Ga5YN6 (Cm)
functional: PET-OMat-S (machine-learned potential)
lowest optical phonon at the zone centre (negative if imaginary): 94.27 cm⁻¹

AlScO3 (Pm-3m)
functional: GGA-PBE
lowest optical phonon at the zone centre (negative if imaginary): -263.7 cm⁻¹

MnFe3 (Pm-3m)
functional: MEAM (force field)
volume: 11.9 Å³/atom

Ca2H2ClBr (P4mm), -1% biaxial strain in the (001) plane
functional: PBE+D3(BJ)
lattice constant a: 3.768 Å
lattice constant c: 7.397 Å
density: 3.123 g/cm³
mean distance to the nearest neighbour: 2.493 Å
shortest distance from H to its first shell of neighbours: 2.264 Å
longest distance from H to its first shell of neighbours: 2.313 Å